Computed values

Compound  Space group  Case  Theory  Change in relaxation volume upon pair formation [Å^3]  Maximum host-atom displacement [Å]  net Bader charge of silicon [e]  d_min(Si-Cu) [Å]  off-centre shift of silicon relative to its lattice site [Å]
copper  Fm-3m  Si–Si solute pair (both atoms on Cu lattice sites), 108-site supercell, 3.66 Å apart, on lattice sites 3.57 Å apart, sharing 4 host neighbours  r2SCAN  0.0  0.02  0.10  2.50  0.04